{"compound": "ZrNbSn2Te4Se4", "space_group": "Pm, no. 6", "method": "MACE-MPA-0 (machine-learned potential)", "remark": "doubtful: it includes the strain energy of another functional's geometry", "mixing energy relative to ZrNbSn2Te8 and ZrNbSn2Se8 in the Pm structure [meV/atom]": -4.575}